Computed values

Formula & System & Method & Remark & Impurity segregation energy with respect to the substitutional position in bulk Ir (negative = attractive) [eV] \\
\hline
Zn at the Σ7 (321)[-111] symmetric tilt grain boundary in fcc Ir & substituting for Ir 3.5 Å from the boundary plane, one solute atom per 0.83 nm² & r²SCAN & this method missed its lab check & -0.14 \\